DFT results

Calculations on a Ga atom (bonded to 4 O; 3.30 Å from the defect) at interstitial H (charge -1; as H on metal; nearest metals Zn at 1.7 Å, Ga at 1.8 Å, Ga at 3.0 Å, Zn at 3.3 Å and Ga at 3.3 Å) in a-InGaZnO4 cooled at a rate of 3 × 10¹² K/s with HSE06 on r2SCAN geometries (remark: such values missed their lab check; a learned potential made the glass; usually not the lowest form at this charge; includes a lasting rearrangement of the glass) yield a ⁷¹Ga quadrupole coupling C_Q (eQV_zz/h) of 10.8 MHz.